First-principles data

At the DFT (r2SCAN) level, $\mathrm{Ta_{Cr}}$ in rock-salt chromium nitride (1 out of 16) (remark: not the ground state; doubtful) shows a total magnetization of the cell of 43.79 Bohr magnetons. At the hybrid DFT (HSE06) level, a neutral In vacancy in MnAgIn2Se4 (I-42m) (32-atom cell) shows a total magnetization of the cell of 19.55 Bohr magnetons and a maximum atom-resolved spin moment of 4.504 Bohr magnetons. According to DFT-PBEsol, $\mathrm{Sb_{Te}}$ in Cd$_{7}$S$_{3}$Se$_{2}$Te$_{2}$ (Imm2, orthorhombic) (1 out of 4) (remark: doubtful) has a total magnetization of the cell of 0.093 Bohr magnetons and a maximum atom-resolved spin moment of 0.022 Bohr magnetons. At the DFT-PBEsol level, a neutral Cu interstitial in SrCaCu2F8 (I-4) (24-atom cell) shows a total magnetization of the cell of 3 Bohr magnetons and a maximum atom-resolved spin moment of 0.607 Bohr magnetons. At the LAK level, $\mathrm{Pb_{In}}$ in indium fluoride (R$\bar{3}$c, rhombohedral) (-1.5% (0001) epitaxial strain, dopant fraction 1/8) shows a total magnetization of the cell of 1 Bohr magnetons and a maximum atom-resolved spin moment of 0.364 Bohr magnetons. According to DFT-PBEsol, $\mathrm{Sb_{Te}}$ (site 2 of 2) in SrAl$_{2}$Te$_{4}$ (Cccm, orthorhombic) (1 out of 24) (remark: doubtful: the moment doesn't fit the electron count, so bands are partly filled on this k-mesh) has a total magnetization of the cell of 0.733 Bohr magnetons and a maximum atom-resolved spin moment of 0.169 Bohr magnetons. At the DFT (r2SCAN) level, $\mathrm{Va_{Nb}}^{×}$ in a sheet of InNbO$_{3}$ (30-site supercell) shows a total magnetization of the cell of 1 Bohr magnetons. According to r2SCAN+D3(BJ), Cd substituting for In (site 2 of 3) in In3Ga2Al3As8 (P222) (1 in 6) (remark: doubtful) has a total magnetization of the cell of 0.269 Bohr magnetons and a maximum atom-resolved spin moment of 0.036 Bohr magnetons. At the r2SCAN+D3(BJ)-ATM level, N substituting for O (3-fold site) in ScIn2AlO6 (C2/m) (1 in 24) shows a total magnetization of the cell of 1 Bohr magnetons and a maximum atom-resolved spin moment of 0.723 Bohr magnetons. At the DFT (r2SCAN) level, $\mathrm{Va_{Zn}}^{×}$ (site 3 of 4) in Cd$_{3}$Zn$_{4}$O$_{7}$ (R3m, rhombohedral) (42-site supercell) shows a total magnetization of the cell of 1.994 Bohr magnetons and a maximum atom-resolved spin moment of 0.341 Bohr magnetons. At the vdW-DF2 level, $\mathrm{Nb_{Si}}$ in SrSi2-type barium disilicide (1 out of 16) shows a total magnetization of the cell of 3 Bohr magnetons and a maximum atom-resolved spin moment of 1.435 Bohr magnetons. At the DFT (r2SCAN) level, vanadium at the Mo position in YMoN$_{3}$ (C2/c, monoclinic) (1 out of 8) shows a total magnetization of the cell of 1 Bohr magnetons and a maximum atom-resolved spin moment of 0.503 Bohr magnetons. At the DFT (r2SCAN) level, $\mathrm{Va_{In}}^{×}$ (site 2 of 3) in ordered In$_{0.75}$Al$_{0.25}$N (Pmn2$_{1}$, orthorhombic) (32-site supercell) shows a total magnetization of the cell of 3 Bohr magnetons. At the r2SCAN-L level, $\mathrm{Re_{Ge}}$ in thortveitite-type indium germanate (C2/m, monoclinic) (1 out of 8) (remark: doubtful: the moment doesn't fit the electron count, so bands are partly filled on this k-mesh) shows a total magnetization of the cell of 2.215 Bohr magnetons and a maximum atom-resolved spin moment of 1.354 Bohr magnetons. At the r2SCAN+rVV10 level, $\mathrm{Fe_{Si}}$ in silica (I$\bar{4}$2d, tetragonal) (Fe doping level: 12.5%) shows a total magnetization of the cell of 4 Bohr magnetons and a maximum atom-resolved spin moment of 3.084 Bohr magnetons. According to DFT (r2SCAN), $\mathrm{Fe_{Mg}}$ in magnesium aluminate (Cmcm, orthorhombic) (1 out of 6) has a total magnetization of the cell of 4 Bohr magnetons and a maximum atom-resolved spin moment of 3.523 Bohr magnetons.